Calculated properties

amorphous SiO2 with 4.1 OH per nm², reaction [C2H2N3]* + HfCl4 → Cl* + [C2H2N3]HfCl3 at a full inhibitor layer of 1,2,4-triazole (bound by triazole + OH* → C2H2N3* + H2O; 3.4 per nm²), 1.45 nm² cell, gas at 10 Pa / transition-state theory on r2SCAN+rVV10 (remark: not checked against measurements; one patch of a glass that a learned potential made; the slab has a lower form; with estimated vibrations) / kB T² d ln k_des/dT for the gaseous product at 250 °C 0.87 eV / log10 of the prefactor of desorption of the gaseous product in s⁻¹ at 250 °C 19.2 / log10 of the rate coefficient for desorption of the gaseous product in s⁻¹ at 250 °C 10.8
NbNiGe [Pnma], r2SCAN structure, axes b < a < c / r2SCAN meta-GGA / ballistic conductance per unit area across the (111) plane 0.360 ×10¹⁵ S/m²
a free-standing (111) film of 2 cation layers cut from polar orthorhombic (Pca21) HfO2, polar axis c, 1×2 cell, with 1 × (O²⁻ added on the positive face and O²⁻ taken off on the negative face) per 90 Å² cell, faces named by its polarization as cut / PBEsol on r2SCAN+rVV10 geometries (remark: not checked against measurements; the film left that phase as it relaxed, and what it became depends on the search) / slab energy in excess of the bulk crystal divided by the total area of both surfaces 1.278 J/m² / excess energy over the monoclinic bulk crystal (space group P21/c) 955.5 meV per cation / ΔE per added surface charge pair vs. the bare slab (ΔE < 0 is favorable) -0.068 eV / vacuum level of the positively polarized surface relative to the negatively polarized surface -0.46 eV
α-silicon nitride [P31c, No. 159], selenium at the nitrogen position, 6c site, 3 Si neighbors, mean distance 1.73 Å, chemical potentials giving the lowest formation energy: Δμ(Se) = -0.77 eV, Δμ(N) = -2.23 eV (elemental references) / r2SCAN with HSE06 band edges (remark: not converged with the cell's size; not checked against measurements) / formation energy at the VBM for charge state +1 1.18 eV / formation energy at the VBM for charge state 0 5.61 eV / formation energy at the VBM for charge state -1 9.67 eV / formation energy at the VBM for charge state -2 14.63 eV / formation energy for EF in the middle of the band gap 4.24 eV
gaseous NFBr2, name: dibromofluoroamine / r2SCAN-D4//ωB97X-D3(BJ) (remark: not checked against measurements) / adiabatic ionization potential 9.67 eV / EA_vert 1.34 eV / EA (adiabatic, highly elongated anion geometry) 2.68 eV / anion vertical detachment energy (anion greatly stretched) 3.45 eV
gaseous W(OH)4⁻, doublet, anion of: tetrahydroxotungsten / ωB97X-D3(BJ) / center-to-ligand W-O separation 1.970 Å / smallest oxygen–tungsten–oxygen angle 90 ° / widest O–W–O angle 180 °
CuAl [C2/m], Cu on Al's site, the 2d Al site, cell with β = 125° / PBEsol + defect scattering theory (remark: not checked against measurements) / average residual resistivity per at.% over crystal directions, dilute limit 2.68 μΩ cm per at.%
CH₃CH(CH)NC(CH₃)NCH(CH)CH₃ adsorbed on the Co(0001) surface / rev-vdW-DF2 / d(C_ads–Co_surf), shortest 1.92 Å / d(N_ads–Co_surf), shortest 1.97 Å / largest C-C bond length inside the adsorbate 1.54 Å / longest carbon-nitrogen bond length in the adsorbate 1.49 Å